Calculated properties

YZrCo6B4 (Pmmm) by DFT-r2SCAN → shortest Co–B distance 2.04 angstrom, shortest Zr–Co distance 2.85 angstrom, shortest Y–B distance 2.88 angstrom
AgBiS$_2$ (R-3m) by GW (G₀W₀@r2SCAN) → calculated E$_g$ (direct) 1.76 eV, quasiparticle weight at the valence band maximum 0.76, QP renormalization factor Z$_{CBM}$ 0.79, calculated lowest direct bandgap including spin-orbit interaction 1.33 eV
TiPd$_{14}$In (P4/mmm) by DFT-r2SCAN → average interband dielectric loss factor ε″ over the 800–2500 nm band 55
NbAuZn$_4$ (P6/mmm) by DFT-r2SCAN (remark: metallic, and in good metals electrons carry most of the heat) → bulk/shear modulus ratio 2.62, longitudinal speed of sound 4.39 km/s, sound velocity v$_T$ (shear mode) 2.21 km/s, average sound speed v$_{avg}$ 2.48 km/s, Debye characteristic temperature 298 K, lower limit of lattice thermal conductivity 0.80 W/mK
MnTa$_2$S$_6$ (P-1) by r2SCAN+rVV10 → pressure coefficient of the band gap dE_g/dP -131 meV/GPa, calculated band gap volume deformation potential 3.63 eV, calculated dE_g^dir/d ln V 3.32 eV, relative change in magnetic moment per unit volumetric strain, (dM/M)/(dV/V) 0.11, bulk modulus B 27.8 GPa
Hf$_4$C$_3$ (R-3m) by DFT-r2SCAN → reflectivity at 450 nm 45 %, reflectivity at 550 nm 44 %, reflectivity at 633 nm 44 %, reflectivity at 650 nm 44 %
In$_7$Ga (Fm-3m) by DFT-r2SCAN → V$_{zz}$(Ga) 0.00 ×10²¹ V/m²
SrAg$_2$S$_2$ (I4$_1$/amd) by DFT-r2SCAN → bulk/shear modulus ratio 2.47, longitudinal speed of sound 3.62 km/s, sound velocity v$_T$ (shear mode) 1.85 km/s, average sound speed v$_{avg}$ 2.08 km/s, Debye characteristic temperature 215 K, lower limit of lattice thermal conductivity 0.49 W/mK
HgGaSBr (P3m1) by r2SCAN+rVV10 shifted to the HSE06 gap → refractive index extrapolated to infinite wavelength 2.49, high-frequency dielectric constant 6.19, real refractive index (589 nm) 2.84, Δn(λ → ∞) 0.034, birefringence (λ = 589 nm) 0.145, direct absorption edge (α = 1 μm⁻¹) 2.26 eV
Tl$_3$MnCl$_5$ (I4/mcm) by r2SCAN+U+rVV10 → net magnetization 0.0 μ_B/atom
YSbS$_3$ (P2$_1$/m) by r2SCAN+rVV10 → pressure coefficient of the band gap dE_g/dP -5.4 meV/GPa, calculated band gap volume deformation potential 0.34 eV, calculated dE_g^dir/d ln V -0.59 eV, bulk modulus B 62.0 GPa
h-BN (P6$_3$/mmc) by r2SCAN+rVV10 → splitting of the top two valence bands 0.00 eV